Calculations on F2 adsorbed on 4H-SiC(0001), with one H on each top Si atom (coverage 1.02 per nm², intact) with HSE06-D3//r2SCAN+rVV10 (remark: not checked against measurements; at best metastable, as a reacted form is lower in r2SCAN+rVV10) yield an adsorption energy E_ads (negative = exothermic) of -0.06 eV.
Calculations on CH3C(CH2)CH3(ads) on Mo(111) with optB88-vdW//rev-vdW-DF2 (remark: the same calculation in rev-vdW-DF2 missed its lab check) yield an E_ads (negative if bound) of -1.32 eV and a formation energy (reference species: CH4(g), H2(g)) of 1.95 eV.
With rev-vdW-DF2//r2SCAN+rVV10, we obtain for Si(nPr)(OMe)3 adsorbed on hydroxylated monoclinic ZrO2(-111), with 4.5 bridging OH per nm² (coverage 0.75 per nm², intact) (remark: not checked against measurements; a bond of the surface opens) an adsorption energy E_ads (negative = exothermic) of -1.87 eV.
With r2SCAN+rVV10, we obtain for SiH3(NMe2) adsorbed on a free monolayer of h-BN (coverage 0.74 per nm², intact) (remark: not checked against measurements) an adsorption energy E_ads (negative = exothermic) of -0.44 eV.
With HSE06-D3//r2SCAN+rVV10, we obtain for tricarbonyl(1,3-cyclohexadiene)ruthenium adsorbed on hydroxylated anatase TiO2(001), with 4.7 terminal OH per nm² (coverage 0.78 per nm², intact) (remark: not checked against measurements; the real surface's reconstruction is left out) an adsorption energy E_ads (negative = exothermic) of -0.94 eV.
With r2SCAN+rVV10//rev-vdW-DF2, we obtain for C2H4(ads) on NbSi2(10-12) with Si termination (remark: the same calculation in rev-vdW-DF2 missed its lab check) an E_ads (negative if bound) of -1.36 eV and a formation energy (reference species: CH4(g), H2(g)) of 1.26 eV.
Calculations on atomic Cl adsorbed on bare TiN(111), ending in Ti (coverage 1.08 per nm²) with rev-vdW-DF2 (remark: the same calculation in r2SCAN+rVV10 missed its lab check) yield an adsorption energy E_ads (negative = exothermic) of -5.36 eV and an E_ads (vs. ½ Cl2) of -3.94 eV.
Calculations on HfCl4 on the diamond (100) (2×1) reconstructed surface with each dimer atom capped by one H (coverage 0.99 per nm², intact) with RPA@PBEsol//r2SCAN+rVV10 (remark: not checked against measurements) yield an adsorption energy E_ads (negative = exothermic) of -0.31 eV.